Computed values

| crystal | symmetry | system | functional | result |
|---|---|---|---|---|
| hexagonal NaBaP | P6̄2m, No. 189 | gap: HSE06, wavelength: 589, thickness: 500 | r²SCAN+rVV10 with independent particles and HSE06's gap, at long wavelengths | long-wavelength refractive index (IPA) 2.70; static birefringence Δn (IPA) 0.001 |
| LuSeBr | Pmmn | - | DD-RSH-CAM with spin-orbit coupling | computed band-gap energy 3.72 eV |
| rhombohedral GdGaF₆ | R3̄, No. 148 | - | r2SCAN | computed smallest valence-to-conduction band separation at the same k-point 6.81 eV |
| RbZn4As3 | P4/mmm | - | r²SCAN+rVV10 | magnetization M 0.00 Bohr magnetons per atom |
| monoclinic Na₂HgSnS₄ | Pc, No. 7 | - | PBE | density ρ 3.63 g/cm3; energy relative to competing phases 4 meV per atom; cohesive energy of the solid 2.90 eV atom⁻¹ |
| tetragonal HgMn₂O₄ | I4₁/a, No. 88 | - | r²SCAN+U | ΔE_f -1.56 eV atom⁻¹ |
| orthorhombic Au₄In₃Sn | Pmm2, No. 25 | - | r2SCAN | ΔE_f -0.23 eV atom⁻¹ |
| cubic CsMnVO₄ | F4̄3m, No. 216 | - | r²SCAN+U | ΔE_f -2.32 eV atom⁻¹ |
| Na2MnO4 | Fddd | - | r²SCAN+U | density ρ 2.89 g/cm3; energy relative to competing phases 57 meV per atom |
| rhombohedral ZrTi₄N₅ | R3̄m, No. 166 | - | r2SCAN | V/N 10.0 Å³/atom |
| monoclinic Na₃MnCl₆ | P2₁/c, No. 14 | - | r²SCAN+U | computed smallest valence-to-conduction band separation at the same k-point 0.80 eV |
| SrCrTeO6 | C2/c | - | r²SCAN+U+rVV10 | computed band-gap energy 1.20 eV |
| Ca2Pt2Zn | Immm | - | r2SCAN | magnetization M 0.00 Bohr magnetons per atom |
| cubic Tl₃TaS₄ | I4̄3m, No. 217 | - | HSE06 | ΔE_f -0.76 eV atom⁻¹ |
| monoclinic NiFeO(SO₄) | C2/c, No. 15 | - | r²SCAN+U | maximum magnetic moment on an individual atom 3.39 μB; μ_0M_s 0.00 T; E(lowest non-FM order) − E(FM) -26 meV per magnetic atom |
| rhombohedral Ba₄Gd₄Th₁₂As₁₉ | R3m, No. 160 | - | r²SCAN+rVV10 | V/N 28.8 Å³/atom |